DFT results

Within RPBE, lateral Zn diffusion within the coincidence-lattice interface of Cu(111) on N-terminated TiN(111) (4:3 lattice match, 30° rotation, strains of -2.4% and -2.4% in TiN) (remark: the same calculation in r2SCAN missed its lab check; an idealized interface) is found to have an energy barrier for migration along [-101] of the pair formed by Zn on a Cu site and a Cu vacancy of 0.34 eV and an energy barrier for migration along [1-21] of the pair formed by Zn on a Cu site and a Cu vacancy of 0.34 eV.